Simulation summary

We ran r2SCAN+rVV10 on one Kr atom in glassy Sc2O3 (at one cell's bottleneck, in a ring of 4 Sc and 4 O atoms, centred 1.62 Å from the nearest atom of the undisturbed glass, closest contact Kr to O 2.41 Å, at the transition state) (remark: a learned potential made the glass; bonds of the glass change; a lower path may be missing) and found that its harmonic wavenumber of the guest with the glass held still (highest mode) is 230 cm-1 and its harmonic wavenumber of the guest with the glass held still (2nd highest mode) is 180 cm-1.
We ran r2SCAN+rVV10 on one He atom in glassy Ta3N5 (at one cell's bottleneck, in a ring of 4 Ta and 4 N atoms, centred 1.82 Å from the nearest atom of the undisturbed glass, closest contact He to N 2.04 Å, at the transition state) (remark: a learned potential made the glass) and found that its harmonic wavenumber of the guest with the glass held still (highest mode) is 890 cm-1 and its harmonic wavenumber of the guest with the glass held still (2nd highest mode) is 380 cm-1.
We ran r2SCAN+rVV10 on one Ar atom in glassy As2Se3 (at rest in the lowest-energy site of one cell, centered 2.79 Å from the nearest atom of the pristine glass, shortest contact Ar–Se 3.57 Å) (remark: a learned potential made the glass) and found that its harmonic wavenumber of the guest with the glass held still (highest mode) is 70 cm-1, its harmonic wavenumber of the guest with the glass held still (2nd highest mode) is 60 cm-1 and its harmonic wavenumber of the guest with the glass held still (3rd highest mode) is 30 cm-1.
We ran r2SCAN+rVV10 on one CO2 molecule in glassy GeSe2 (at rest in the lowest-energy site of one cell, centered 3.14 Å from the nearest atom of the pristine glass, shortest contact C–Se 3.28 Å) (remark: a learned potential made the glass) and found that its harmonic wavenumber of the guest with the glass held still (7th highest mode) is 60 cm-1 and its harmonic wavenumber of the guest with the glass held still (8th highest mode) is 40 cm-1.
We ran r2SCAN+rVV10 on one Ne atom in glassy SnO2 (at one cell's bottleneck, in a ring of 4 Sn and 4 O atoms, centred 1.66 Å from the nearest atom of the undisturbed glass, closest contact Ne to O 2.08 Å, at the transition state) (remark: a learned potential made the glass; bonds of the glass change) and found that its harmonic wavenumber of the guest with the glass held still (highest mode) is 500 cm-1 and its harmonic wavenumber of the guest with the glass held still (2nd highest mode) is 320 cm-1.
We ran r2SCAN+rVV10 on one NH3 molecule in hydrogenated amorphous silicon (a-Si:H) containing 10% hydrogen (H12Si108 supercell) (at one cell's bottleneck, in a ring of 16 Si atoms, centred 0.81 Å from the nearest atom of the undisturbed glass, closest contact H to H 1.64 Å, at the transition state) (remark: a learned potential made the glass; for the intact gas, which may also react with the glass) and found that its harmonic wavenumber of the guest with the glass held still (highest mode) is 3440 cm-1, its harmonic wavenumber of the guest with the glass held still (2nd highest mode) is 3370 cm-1, its harmonic wavenumber of the guest with the glass held still (3rd highest mode) is 3260 cm-1, its harmonic wavenumber of the guest with the glass held still (4th highest mode) is 1600 cm-1, its harmonic wavenumber of the guest with the glass held still (5th highest mode) is 1560 cm-1 and its harmonic wavenumber of the guest with the glass held still (6th highest mode) is 1300 cm-1.